1. zinc-blende GaAs (space group F-43m), Au on Ga's site, charge +1, spin 3/2, about C3v symmetry, nucleus: As with 4 Ga at 2.45 to 2.46 Å, 6.19 Å from the atom with the most spin, mean of 6 alike: DD-PBE0 on HSE06 geometries (remark: the ground state is unsure; the isotropic part lacks core polarization) isotropic ⁷⁵As hyperfine coupling a 3.06 MHz, axial ⁷⁵As hyperfine coupling b (A∥ = a + 2b) 5.51 MHz